{"compound": "orthorhombic AlN3Y2", "space_group": "Immm, no. 71", "system": "+2.4% biaxial strain in the (010) plane", "method": "HISS", "calculated band gap [eV]": 2.15}